Simulation summary

HSE06 gives a Hf atom (bonded to 6 O at 1.97 to 2.19 Å; 2.7 Å from the defect's centre; 1.7 Å into the monoclinic HfO2 from the interface) at interstitial H (charge +1; 0.2 Å into the monoclinic HfO2 from the interface) in a stack of monoclinic HfO$_{2}$(001) film on an amorphous SiO$_{2}$ substrate (remark: one small model of the interface) a ground-state Hf partial charge from intrinsic atomic orbitals of 1.56 e.